Y2Ta3Si4 [P21/c]
functional: r²SCAN
Y 4d partial density of states at the Fermi level per eV per Y atom: 0.48
Ta 5d partial density of states at the Fermi level per eV per Ta atom: 0.69
Si 3p partial density of states at the Fermi level per eV per Si atom: 0.11

Sr8PtAu2N [P2/m]
functional: r²SCAN
calculated band gap including spin-orbit coupling: 0.00 eV

orthorhombic Au$_3$Al$_2$ [Pnma]
functional: r²SCAN
Au–Al nearest-neighbor distance: 2.56 Å

NaFeCmWO6 [P21]
functional: r2SCAN+U
average QTAIM atomic volume of Na: 8.2 Å3
average QTAIM atomic volume of Fe: 9.4 Å3
Bader basin volume averaged over Cm sites: 16.0 Å3
average QTAIM atomic volume of W: 8.7 Å3
average QTAIM atomic volume of O: 13.0 Å3

monoclinic AgAu$_4$Sn [C2/m]
functional: r²SCAN
bulk modulus B$_0$: 111 GPa

tetragonal TiNb$_5$Sb$_2$ [P$\bar{4}$m2]
functional: r²SCAN
shear modulus of elasticity: 65.6 GPa
E: 174 GPa
lateral contraction ratio ν: 0.33
ρ: 8.59 g/cm^3
bulk modulus: 171 GPa
A$_U$: 0.22

monoclinic TiV$_2$Se$_6$ [C2/m]
functional: r2SCAN+rVV10
magnetization: 0.14 T
spin polarisation P(E$_F$): 63 %

titanium copper tin carbide (Ti4CuSnC2) [P-6m2]
functional: r²SCAN
volume per atom: 13.9 A^3/atom